| Crystal | Symmetry | System | Theory | Resistivity times mean free path, ρλ (along c) [10⁻¹⁶ Ω m²] |
|---|---|---|---|---|
| tetragonal InGaTe2 | P4/mmm | P = 6 GPa | r²SCAN | 12.44 |
| tetragonal BaCaLa2Rh | P4/mmm | - | r²SCAN | 29.88 |
| trigonal AuCu2Sn | P3m1 | - | GGA-PBEsol | 8.807 |
| LuScSe2 | R3m | - | r²SCAN | 52.78 |
| tetragonal Ca2Pd | I4/mmm | - | r²SCAN | 16.94 |
| tetragonal Y3Ru2Cd | P4/mmm | in the Y3Ru2In lattice | GGA-PBEsol | 14.15 |